We ran one-shot HSE06 on r2SCAN+rVV10 orbitals and geometries on a free-standing (001) film of 6 cation layers cut from polar orthorhombic (Pca21) Hf0.5Zr0.5O2 (polar axis c, Hf and Zr in alternate planes, 1×2 cell, with 2 × (OH⁻ added on the positive face and H⁺ added on the negative face), doped with 1 Zn for Hf and 1 O vacancy per 53 Å² cell, dopants in the middle layers) (remark: not checked against measurements; the doped film is only metastable; includes a rearrangement of a face) and found that its solution energy (taking up wurtzite ZnO and giving off monoclinic HfO2) is 0.985 eV per Zn.